Ag2PtRh2Pd (#12) / HSE06 / volume per atom 15.3 Å3/atom
CaBa2S3 (#71) / HSE06 / volume per atom 29.6 Å3/atom